(110) monoclinic In<sub>2</sub>O<sub>3</sub> surface in C2/m, thickness t = 9.5 Å by rev-vdW-DF2 -> ionization potential 6.3 eV; vs lab value: In2O3 (Ia-3): ionisation energy = 8.15 eV
low cristobalite (O<sub>2</sub>Si), (100) slab, thickness t = 7.6 Å by HSE06 -> ionization potential 9.4 eV; vs lab value: O2Si (amorphous): ionisation energy = 9.4 eV
TiSnSe4 in Imma, (110) surface, 10.4 Å film by PBE -> ionization potential 5.7 eV
CsMgCl3, (11-20) film, about 7 Å thick (on the ordered crystal's own axes) by PBE -> ionization potential 6.8 eV